Simulation summary

Ba3NBr3 in C2/m by r2SCAN+rVV10 (remark: has imaginary modes) => softest phonon mode frequency (negative if unstable) -17 cm-1, maximum phonon wavenumber 516 cm-1, maximum ωLO(Γ) 516 cm-1
ferroelectric rubidium dihydrogen phosphate by r²SCAN => maximum squared thickness-shear coupling factor 0.5 %, maximum effective transverse piezoelectric stress constant of a clamped thin film 0.11 C/m², maximum energy harvesting figure of merit 0.31 GPa
Ag1 Cu2 F8 in I222 by r²SCAN (remark: has imaginary modes; without LO-TO splitting) => highest phonon wavenumber at q = 0 (without LO–TO splitting) 642 cm-1
Pt1 S8 Ti3 in R-3m by HSE06 with spin–orbit coupling => S_undoped(600 K) 149 μV/K, S_undoped(900 K) 106 μV/K
Cu3 Fe1 S4 in I-42m by r²SCAN => magnetization M 0.4 μB/atom
Sb2AsS2 in C2/m by r2SCAN+rVV10 => wavenumber shift per unit pressure of the highest-lying mode 1.8 cm-1/GPa, mode Grüneisen parameter γ of the highest optical phonon 0.17, minimum mode Grüneisen parameter γ_min (ω ≥ 50 cm-1) -0.26, volumetric elastic modulus 31 GPa
Hf2 Pd4 Sb4 Zr1 in I-42m, p-type carriers by r2SCAN with spin–orbit coupling (remark: The undoped crystal's own electrons and holes change the coefficient by 10 μV/K or more up to 10¹⁹ per cm³ at 900 K, and the second set's often at heavier doping and lower temperature too. Those values hang on the gap, and on giving electrons and holes the same relaxation time. HSE06 gives these bands a gap of 0.93 eV) => maximum power factor per unit relaxation time (PF/τ) at 300 K 22 ×10¹⁰ W/(m K² s), maximum power factor per unit relaxation time (PF/τ) at 600 K 51 ×10¹⁰ W/(m K² s), maximum power factor per unit relaxation time (PF/τ) at 900 K 71 ×10¹⁰ W/(m K² s)
Cr1 Cu1 Hf1 S4 in Imma, at 600 K by r²SCAN => frequency ω at which the normalized cumulative κL of 100 nm grains reaches 50% 50 cm-1, frequency ω at which the normalized cumulative κL of 100 nm grains reaches 90% 181 cm-1
Ba3La2(CO3)5F2 in C2/m by r²SCAN => maximum phonon wavenumber 1551 cm-1, maximum ωLO(Γ) 1548 cm-1, ⟨ωph⟩ 497 cm-1, Debye temperature from the mean phonon frequency 953 K, largest frequency gap in the phonon band structure 326 cm-1, vibrational energy at 0 K 92.3 meV per atom
Au1 Bi1 O3 in Pnma by r2SCAN+rVV10 => square root of the per-axis mean-square displacement (MSD) of Bi at 298 K 0.085 angstrom, square root of the per-axis mean-square displacement (MSD) of Au at 298 K 0.078 angstrom, square root of the per-axis mean-square displacement (MSD) of O at 298 K 0.096 angstrom
In4 Mg1 S8 Sn1 in R3m by r²SCAN (remark: without LO-TO splitting) => highest phonon wavenumber at q = 0 (without LO–TO splitting) 334 cm-1
Mg2 Mn2 O9 Ta2 in P-3c1 by r2SCAN+U and HSE06 => wavenumber of the highest-lying longitudinal polar phonon 794 cm-1